Simulation summary

a free-standing (011) slab of polar orthorhombic (Pca21) ZrO<sub>2</sub> with 8 cation layers (polar axis c, at -1.5% biaxial strain, bare) was studied in r2SCAN+rVV10 (remark: not checked against measurements), where its σ<sub>xx</sub> of the identically strained bulk (x ∥ 5.19 Å in-plane lattice vector, tensile > 0) equals -6.21 GPa, its in-plane normal stress of the equally strained bulk transverse to the 5.19 Å lattice vector (positive in tension) equals -5.15 GPa and its in-plane shear stress along the 5.19 Å cell axis (absolute value, bulk reference at the same strain) equals 0.01 GPa.